crystal, symmetry, functional, heat of formation [eV/atom]
aluminum gallium oxide AlGaO3, Pnma, MACE-MPA-0 (machine-learned potential), -2.41